crystal; space group; system; theory; remark; result
baddeleyite (ZrO₂); -; Pt incorporated on the Zr sublattice (Pt_Zr), net magnetization 0 μB (q = -2), 1 μB (q = -3); DD-r2SCAN + one-dimensional multiphonon theory with HSE06 coupling; "one charge is never the lowest (negative U); from an extrapolated curve; other routes probably dominate; such values missed their lab check badly, and real capture can be far faster"; direct nonradiative multiphonon electron capture cross section at T = 300 K, initial charge state -2 1.4e-21 cm²
gas-phase protolysis NiH(tmeda)Cl + H2 → NiH2(tmeda) + HCl; -; tmeda: tetramethylethylenediamine; PW6B95-D3(BJ)//ωB97X-D3(BJ); "the same calculation in ωB97M-V missed its lab check on activation energies; the saddle lies below the separated products; a ground state's spin is unsure"; enthalpic barrier at 298 K from infinitely separated reactants along the singlet reaction path 90.1 kJ/mol
ZB GaAs; -; complex formed by an interstitial H atom and Si incorporated on the Ga sublattice (Hᵢ–Si_Ga), charge +1, spin 1/2, about C3v symmetry, nucleus: Ga with 4 As at 2.44 to 2.46 Å, 6.8 Å from the atom with the most spin, mean of 3 alike; r2SCAN on HSE06 geometries; "this charge is never the stable one; the isotropic part lacks core polarization; in a test radical the isotropic part was over 25% off the all-electron value"; "isotropic hyperfine parameter a(⁶⁹Ga) 30.9 MHz; dipolar hyperfine coupling T(⁶⁹Ga) (A∥ = A_iso + 2T) 1.83 MHz"
amorphous Al2O3 on amorphous InGaZnO4; -; "Zn atom (bonded to 4 O at 1.94 to 2.05 Å; 2.9 Å from the defect's centre; 0.3 Å into the amorphous InGaZnO4 from the interface) at C on O's site with added H (charge +7; 2.8 Å into the amorphous InGaZnO4 from the interface) in a stack"; r2SCAN ΔSCF on HSE06 geometries; "atoms' shifts narrowly missed their lab check; one small model of the interface; includes a wider rearrangement of the stack; an unsure alignment; atoms move off their sites"; zinc 2p binding energy minus its average over the interior of the amorphous InGaZnO₄ lacking the defect 2.05 eV
surface step Al(acac)(CH₃)₂* → Al(acac)(CH₃)* + CH₃* over Cu(111); -; acac: acetylacetonate; rev-vdW-DF2; this method puts whole depositions too far uphill; reaction energy for separately adsorbed reactants and products -0.16 eV
Rh; Fm-3m; in uniaxial strain normal to (110), lateral lattice held; r2SCAN; run without spin, though a magnetic state lies lower at the highest stress; "deformation energy ΔE at 1.2% strain in tension 3.0 meV per atom; deformation energy ΔE at 3% strain in tension 18.0 meV per atom; deformation energy ΔE at 6% strain in tension 65.0 meV per atom; deformation energy ΔE at 9% strain in tension 131.3 meV per atom"
initially bare α-quartz SiO2(0001), closed by siloxane bridges, then modified (added HCl: 0.7 per nm²); -; recoil ejection of Cl from the surface, kick along the outward normal to the Cl atom, which has 1 Cl-Si bond to the surface and is outermost, 1.44 nm² cell at 0 K; r2SCAN molecular dynamics; not checked against measurements; "estimated outward kinetic energy of the ejected Cl atom after a recoil of 6.191 eV 0.27 eV; estimated outward kinetic energy of the ejected Cl atom after a recoil of 7.317 eV 1.57 eV"
clean TiN(100) surface; -; "Cl atom (in CH3Cl2Si; bonded to Si, and to Ti of the surface; one of 2 alike) of reacted SiMeCl3 (split into CH3Cl2Si (on Ti) and Cl (on Ti)), adsorbed at an areal density of 0.86/nm²"; RPBE ΔSCF on r2SCAN+rVV10 geometries; "not checked against measurements; other products may be lower"; core-level Cl 2p3/2 binding-energy shift (relative to Cl bonded to Si in gaseous SiMeCl3, after adding the adsorbate-free surface's work function) -3.82 eV
reaction Ru(C2H5)Cp(CO)2* → Ru(C2H5)(CO)2* + (Cp)* on Ru(0001) precovered with 7.5 NH per nm²; -; slab area 1.59 × 10⁻¹⁴ cm² per cell; optB88-vdW//rev-vdW-DF2; "the same calculation in rev-vdW-DF2 missed its lab check on clean surfaces' barriers; the layer has a lower arrangement that the search missed"; activation barrier relative to the adsorbed reactant 1.81 eV
ZrSiO₄; I4₁/amd; F incorporated on the O sublattice (F_O), charge 0, spin 1/2, about Cs symmetry, nucleus: O with 1 Si at 1.63 Å and 2 Zr at 2.20 to 2.26 Å, 2.26 Å from the atom with the most spin; DD-PBE0 on HSE06 geometries; "this charge is never the stable one; the sign means little, as η is near 1"; ¹⁷O quadrupolar coupling constant CQ 2.92 MHz
ScAl7N8; Cm; Ba on Al's site, an ordered alloy, on the 2a site with 4 N neighbours at a mean 1.91 Å; r2SCAN; -; "number of unpaired electrons per defect of charge 0 1; number of unpaired electrons per defect of charge -1 0.0"
S-doped InSb (F-43m, 9.0×10²⁰ cm⁻³, 6.25% of Sb sites substituted); -; periodic doping, neutral charge state, lattice vectors held at pristine r2SCAN+rVV10 values, SOC off; TASK on r2SCAN geometries; not checked against measurements; "VBM shift upon doping, with host-core alignment -0.150 eV; spectral weight retained by the valence band edge 91 %; S contribution to the valence band maximum 1.6 %; change in CBM energy due to doping, with the host atom cores as reference -0.358 eV; band-unfolding weight of the CBM state 91 %; S contribution to the conduction band minimum 3.2 %"
CCHCHC(O)CCHCHC* dissociation into CCHCHCO* and CCHCHC* on Pt(111); -; -; optB88-vdW//rev-vdW-DF2; not checked against measurements; reaction energy for separately adsorbed reactants and products -0.56 eV
Ca-doped wurtzite ZnS with Ca on 8.33% of cation sites; -; unstressed, disorder represented by a single Zn₄₄Ca₄S₄₈ quasirandom cell; HSE06; not checked against measurements; kt2 (electromechanical coupling) 2.2 %
interstitial indium near the interface between amorphous Al₂O₃ and the underlying amorphous InGaZn₄O₇; -; 4.6 Å into the amorphous Al2O3 from interface 1, bonded to 5 O at charge +3, bonded to 1 Al + 3 O at charge +1; HISS; "one site in one model; shallow levels aren't counted; includes a wider rearrangement of the stack"; stable charge q between the valence and conduction band edges of a-InGaZn₄O₇ 3 e
clean Co(0001); -; ordered monolayer of the phosphonic acid C18H39O3P (R-PO(OH)2 → RPO3* + H2, R = octadecyl), surface density 3.17 molecules per nm², 1 in each cell; BEEF-vdW on rev-vdW-DF2 geometries; "this kind of calculation missed its lab check; such changes were mostly too negative"; overlayer-induced change in work function ΔW -1.25 eV
a-In–Ga–Zn–O with cation ratio In:Ga:Zn = 3:2:1; -; "O atom (bonded to 1 In and 2 Zn; 3.25 Å from the defect) at interstitial H (charge -1; as H on metal; nearest metals Ga at 1.6 Å, In at 2.3 Å, Zn at 2.7 Å, In at 2.8 Å and In at 3.3 Å)"; HSE06 on r2SCAN geometries; "such values missed their lab check; a learned potential made the glass; usually not the lowest form at this charge"; nuclear quadrupole coupling constant C_Q of ¹⁷O 6.49 MHz
amorphous In-Ga-Zn oxide (In:Ga:Zn = 10:1:1); -; "In atom (bonded to 4 O; 3.30 Å from the defect) at interstitial H (charge -1; as H on metal; nearest metals In at 1.9 Å, In at 2.1 Å, Ga at 2.3 Å, Ga at 2.6 Å and In at 2.8 Å)"; r2SCAN; "not checked against measurements; a learned potential made the glass; usually not the lowest form at this charge; without the cell's charged background, about 0.2 eV higher per unit of positive charge; with the core hole its sign may differ"; "initial-state In 1s binding energy relative to the average for indium in the defect-free film 0.28 eV; initial-state In 1s core-level binding energy shift relative to the same atom in the defect-free structure -0.13 eV"
one Re atom on free-standing monolayer 1T-PtS2 with one S vacancy in the upper face; -; -; RPBE on r2SCAN+rVV10 geometries; "the same calculation in r2SCAN+rVV10 missed its lab check; the saddle is unconfirmed"; saddle-point energy for permeation relative to the free atom -0.54 eV
reaction Ni(CO)₄* → Ni(CO)₃* + CO* on Ni-terminated δ-Ni₂Si(100) (axes b < a < c); -; -; rev-vdW-DF2; this method puts whole depositions too far uphill; reaction energy for separately adsorbed reactants and products -1.90 eV
polar Pca2_1 Hf₀.₅Zr₀.₅O₂(001) slab between the Ti faces of two TiN(111) electrodes shorted together; -; 8 cation planes thick, ordered alloy, rock-salt TiN strained to fit the film, abrupt single-domain model, polarization counted from cubic fluorite, with 1/2 H added for each outermost cation at its top interface, polarized toward the top interface, planes counted from the interface that the polarization points away from; r2SCAN+rVV10; not checked against measurements; "average cation Bader charge in cation layer 1 2.22 e; average cation Bader charge in cation layer 2 2.66 e; average cation Bader charge in cation layer 3 2.67 e; average cation Bader charge in cation layer 4 2.67 e; average cation Bader charge in cation layer 5 2.67 e; average cation Bader charge in cation layer 6 2.67 e"
transition state of the gas-phase protolysis Ni(CH2CHCH2)2 + CH3C(O)OH → Ni(CH2CHCH2)(CH3C(O)O) + CH3CHCH2; -; on the S = 0 spin surface; ωB97X-D3(BJ); -; "Ni···C separation in the bond undergoing cleavage 1.95 Å; Mayer bond order (MBO) of the Ni–C bond being broken 1.57; H···O separation in the bond undergoing cleavage 1.36 Å; Mayer bond order (MBO) of the H–O bond being broken 0.34; length of the developing nickel–oxygen bond 2.09 Å; Mayer bond order of the forming Ni-O bond 0.38"
ScCp2Cl adsorbed on Al/Sc-terminated Al3Sc(111) precovered with 5.4 C2H5 per nm²; -; slab area 2.03 × 10⁻¹⁴ cm² per cell; r2SCAN+rVV10//rev-vdW-DF2; the same calculation in rev-vdW-DF2 missed its lab check on clean surfaces; adsorption energy E_ads (negative = bound) -0.77 eV
OH/PtSi(011) (b < a < c setting, Si-terminated) with 15.8 Si/nm² preadsorbed; -; slab area 1.58 × 10⁻¹⁴ cm² per cell; RPBE//rev-vdW-DF2; "the same calculation in rev-vdW-DF2 missed its lab check on clean surfaces; the surface itself rearranges; the layer rearranges into a lower form than its reference; the search may have missed a lower arrangement of the layer"; "formation energy with H₂O(g) and H₂(g) as reference states -0.96 eV; ΔE_ads relative to the clean surface (positive = weaker adsorption) 0.25 eV"
non-defective Si-O bond near the SiO₂-on-Si₀.₇₅Ge₀.₂₅(001) interface (Si₀.₇₅Ge₀.₂₅ strained to Si); -; 0.8 Å into the amorphous SiO2 from interface 1, total charge 0, reaction: among the atoms of Si-O + HCl, a step that breaks Cl-H and forms Si-Cl and O-H; RPBE; "one path at one site in one model; not checked against measurements"; reaction energy 1.13 eV
the reaction CH3CH(CH3)O* → CH3CH(CH2)O* + H* on Si/Ti-terminated C54-TiSi2(131) (axes a < b < c); -; -; RPBE//rev-vdW-DF2; -; activation barrier relative to the adsorbed reactant 1.69 eV
bare Ta(110); -; O atom (bonded to 3 Ta of the surface) of adsorbed atomic O, coverage 0.81 per nm²; r2SCAN ΔSCF on r2SCAN+rVV10 geometries; -; O 1s core-level binding energy relative to EF (calibrated against one experimental peak) 530.62 eV
Ni(tmeda)Cl2 adsorbed on Ni/Si-terminated NiSi(111) precovered with 5.2 CH3 per nm²; -; 1.54 nm² cell, tmeda: tetramethylethylenediamine; r2SCAN+rVV10//rev-vdW-DF2; "the same calculation in rev-vdW-DF2 missed its lab check on clean surfaces; may be bound too weakly, as this method favours another spin"; adsorption energy E_ads (negative = bound) -0.09 eV
pristine NiAl(110); -; ordered monolayer of the sulfonic acid C12H26O3S (R-SO3H → RSO3* + ½ H2, R = dodecyl), surface density 4.33 molecules per nm², 1 in each cell; optB88-vdW on rev-vdW-DF2 geometries; "this kind of calculation missed its lab check; such changes were mostly too negative; noisy by about 0.05 eV"; overlayer-induced change in work function ΔW -1.39 eV
TiO₂:P,N (α-PbO₂ structure, 1 P_Ti and 1 N_O per cell of 16 f.u.); -; energetically preferred among sampled configurations, mechanically free, P1 structure; r2SCAN+rVV10; "not checked against measurements; the α-PbO2-type cell's phonons weren't tested"; "mean bond distance around Ti 1.937 Å; effective co-ordination number of titanium 5.4; mean bond distance around P 1.572 Å; effective co-ordination number of phosphorus 3.9"
CH₃NCH(ads) → CH₃N(ads) + CH(ads) on Al/Cu-terminated θ CuAl₂(101); -; -; harmonic transition-state theory on optB88-vdW//rev-vdW-DF2; "the same calculation in rev-vdW-DF2 missed its lab check on barriers; a lower path, on which other bonds change too, may exist"; "log10 k_fwd (s⁻¹) at 200 °C -3.4; log10 k_fwd (s⁻¹) at 300 °C -0.6; log10 k_fwd (s⁻¹) at 400 °C 1.5"
Mn-doped Σ11(332)[1-10] symmetric tilt grain boundary in bcc Mo; -; solute coverage 1.07 atoms/nm²; PBEsol; the same calculation in r2SCAN missed its lab check; segregation energy at the most stable site, relative to the most stable site in bulk Mo (negative = bound) -0.88 eV